Calculated properties

At the r2SCAN level, a Si dangling bond (backed by two O and one Si) near the interface of SiO2 on Si(001) (model 2) (0.9 Å into the amorphous SiO2 from interface 1, total charge 0, reaction: Si• + NH3 → Si-NH2 + H) (remark: one path at one site in one model; the bonds that change differ from those named; the released atom ends up bonded, not free; not checked against measurements) shows an ETS relative to neutral DB + NH3(g) of 0.52 eV.